Calculations on ferroelectric LiNbO3 (R3c) with a calculation of effective masses (r2SCAN on PBE0's structure, without spin-orbit coupling) yield a hole mass in the lightest direction of 3.29 mₑ, a hole mass in the heaviest direction of 5.29 mₑ, a density-of-states mass of the holes of 8.83 mₑ, a holes' distance to the next band at their edge of 0.00 eV and a holes' least distance to the next band, among the states near their edge of 0.00 eV. Calculations on Mn$_{4}$Se$_{3}$S (P$\bar{4}$3m, no. 215) with r2SCAN+rVV10, averaged at 300 K yield a mean hole mass of 4.95 mₑ. Calculations on potassium trichloride (KCl$_{3}$) (Pnnm, no. 58) with DFT (r2SCAN) yield a change of the mean refractive index with pressure of 73.15 10⁻³ per GPa, a largest acousto-optic figure of merit for longitudinal sound of 204.19 10⁻¹⁵ s³/kg and a largest Brillouin figure n⁷p²/ρv of 1790.2 10⁻⁹ m² s/kg. With r2SCAN+rVV10, we obtain for Ag$_{3}$TeI (Pmm2, no. 25) a density-of-states mass of the electrons of 0.11 mₑ, an electron mass in the lightest direction of 0.10 mₑ, an electron mass in the heaviest direction of 0.14 mₑ, an electrons' distance to the next band at their edge of 1.98 eV, a density-of-states mass of the holes of 3.08 mₑ and a hole mass in the lightest direction of 0.22 mₑ. Calculations on BaPb$_{2}$S$_{3}$ (I4/mmm, no. 139) with r2SCAN+rVV10, averaged at 300 K yield a mean hole mass of 0.29 mₑ. With hybrid DFT (HSE06), we obtain for LiAgF$_{4}$ (C2/c, no. 15) (remark: without LO-TO splitting) a highest zone-center phonon frequency of 599 cm⁻¹. Calculations on antimonyl bromide (SbOBr) (Pcca, no. 54) with an independent-particle absorption spectrum (r2SCAN, shifted to HSE06's gap) yield a birefringence at 589 nm of 0.107, a refractive index at 589 nm of 2.34 and a computed height of the onset of absorption above the band gap of 0.55 eV. Calculations on Sr$_{2}$BiTaO$_{6}$ (P$\bar{1}$, no. 2) with hybrid DFT (HSE06) yield a net magnetic moment of 0.00 μB per atom.